Compound; Functional; Remark; Electron barrier [eV]; Hole barrier [eV]
RhGa/6H-SiC (000-1); r2SCAN with HSE06 band edges; this method failed its lab check; 1.46; 1.45
Mg/c-BN (001); r2SCAN with HSE06 band edges; this method failed its lab check; 3.12; 2.67